Simulation summary

| Crystal | Case | Theory | Remark | Result |
|---|---|---|---|---|
| slab of Si(100)-(2×1) with each dimer atom capped by one H and 1.7 caps per nm² subsequently exchanged for I | recoil ejection of I from the surface, 1.18 nm² slab at 0 K, outermost I launched along the outward normal, 1 bond to substrate Si | r2SCAN+rVV10 on r2SCAN geometries | the same calculation in r2SCAN missed its lab check on differences between elements' cohesive energies | single-point removal energy of neutral I with no geometry optimization 3.22 eV |
| amorphous HfO2 bearing F, in a rearranged configuration | recoil ejection of HfF from the surface, outward normal recoil of the whole HfF group, 2 Hf-O and 3 Hf-F bonds to the surface, Hf 1.90 Å below the highest atom, 1.19 nm² cell at 0 K | PBEsol on r2SCAN geometries | not checked against measurements; a learned potential made the glass | neutral HfF removal energy at frozen geometry 19.75 eV |